Simulation summary

With ωB97X-D3(BJ), we obtain for gaseous MoOCl3I a dipole moment of 0.33 D. Calculations on gaseous MoO2Cl2(NH2Me) with PBE0-D3(BJ) yield a dipole moment of 5.59 D, a HOMO energy of -8.65 eV, a calculated HOMO-LUMO gap of 5.39 eV, a zero-point energy of 204.3 kJ/mol, a standard entropy at 298 K of 412 J/(mol K) and a harmonic wavenumber of the strongest infrared band of 1004 cm-1. Calculations on the isolated neutral V–Ni diatomic system (lowest state found, positive when the dipole vector (− to +) points toward Ni) with scalar-relativistic r2SCAN yield a dipole moment (0.5 Å apart) of -2.48 D, a dipole moment (0.6 Å apart) of -2.49 D, a dipole moment (0.7 Å apart) of -3.22 D, a dipole moment (0.8 Å apart) of -3.61 D, a dipole moment (0.9 Å apart) of -3.18 D and a dipole moment (1 Å apart) of -3.35 D. Calculations on gaseous Ag(MeCp) with PBE0-D3(BJ) yield a dipole moment of 3.38 D, a HOMO energy of -5.56 eV, a calculated HOMO-LUMO gap of 3.08 eV, a zero-point energy of 287.7 kJ/mol, a standard entropy at 298 K of 372 J/(mol K) and a harmonic wavenumber of the strongest infrared band of 796 cm-1. Calculations on the isolated neutral Hg–Tl diatomic system (lowest state found, positive when the dipole vector (− to +) points toward Tl) with scalar-relativistic r2SCAN yield a dipole moment (1.6 Å apart) of 0.17 D, a dipole moment (1.8 Å apart) of 0.11 D, a dipole moment (2 Å apart) of 0.09 D, a dipole moment (2.2 Å apart) of 0.10 D, a dipole moment (2.4 Å apart) of 0.12 D and a dipole moment (2.6 Å apart) of 0.13 D. Calculations on the isolated neutral Ge–Re diatomic system (lowest state found, positive when the dipole vector (− to +) points toward Re) with scalar-relativistic r2SCAN yield a dipole moment (0.35 Å apart) of 3.40 D, a dipole moment (0.4 Å apart) of -2.28 D, a dipole moment (0.45 Å apart) of -1.78 D, a dipole moment (0.5 Å apart) of -0.99 D, a dipole moment (0.6 Å apart) of 1.38 D and a dipole moment (0.7 Å apart) of 0.88 D. Calculations on gaseous Ta(SiH2Cl)(CH3)3Cl with ωB97X-D3(BJ) yield a dipole moment of 0.25 D. With PBE0-D3(BJ), we obtain for gaseous In(allyl)3 a dipole moment of 1.74 D, a HOMO energy of -6.00 eV, a calculated HOMO-LUMO gap of 4.49 eV, a zero-point energy of 547.2 kJ/mol, a standard entropy at 298 K of 504 J/(mol K) and a harmonic wavenumber of the strongest infrared band of 899 cm-1.